At the MS-PBEl level, MoNb$_2$S$_8$Ta [P$\bar{6}$m2, #187] shows a density of states N(E) averaged over approximately E$_F$ ± 0.4 eV of 0.347 states/eV per atom, a spin polarisation of the electronic states near the Fermi level of -29.36 % and a largest on-site spin moment of 0.566 μB.
At the HISS level, GeO$_5$Sn$_3$ [P2$_1$, #4] shows a calculated widest DOS gap near the Fermi level E$_F$ of 2.688 eV and a calculated ε(lowest unoccupied) − ε(highest occupied) of 2.688 eV.
According to r2SCAN meta-GGA, the (100) face of Al$_5$BaNiPt [Imm2, #44] (8.2 Å slab) has a mean nearest-neighbour distance of 2.542 Å, a slab thickness between the outermost nuclei of 6.658 Å and a closest atom–atom distance of 2.296 Å.
At the HSE06 hybrid DFT level, yttrium-site tantalum in Ir$_3$NbY$_2$ [P6$_3$/mmc, #194] (1-in-12 replacement) (remark: doubtful: it includes the strain energy of another functional's geometry) shows an energy of substitution of 1.65 eV.